formula & method & remark & result \\
\hline
one Mn adatom on strained Cu(100) (ε$_{xx}$ = ε$_{yy}$ = +3%) & transition-state theory on RPBE with r²SCAN+rVV10's prefactor & not checked against measurements; the prefactor is assumed, and may be tenfold off & Γ$_{ex}$ per path for adatom exchange with a surface atom at 25 °C 63000 s⁻¹; Γ$_{ex}$ per path for adatom exchange with a surface atom at 100 °C 2.3e+06 s⁻¹; Γ$_{ex}$ per path for adatom exchange with a surface atom at 250 °C 1.4e+08 s⁻¹; Γ$_{ex}$ per path for adatom exchange with a surface atom at 400 °C 1.3e+09 s⁻¹ \\
single Mo atom adsorbed on Al(111) & transition-state theory on PBEsol with r²SCAN+rVV10's prefactor & the same calculation in r2SCAN+rVV10 missed its lab check on barriers; the search for paths was incomplete; a lower route may have been missed; functionals disagree on its spin; the prefactor is assumed, and may be tenfold off; only a scale, as the barrier is under 3 kT & Γ$_{ex}$ per path for adatom exchange with a surface atom at 400 °C 2.6e+11 s⁻¹ \\